Computed values

Compound & Symmetry & Method & Remark & ΔHf [eV per atom] \\
\hline
Zn2CoSn & P6_3/mmc, no. 194 & r²SCAN & - & 0.09 \\
SnMgSe2 & P63mc & HSE & doubtful: it includes the strain energy of another functional's geometry & -0.81 \\
CsKPdC2 & P3m1, no. 156 & GGA-PBEsol & - & 0.07 \\
BaPbBiTaO6 & Cm, no. 8 & HSE & - & -2.15 \\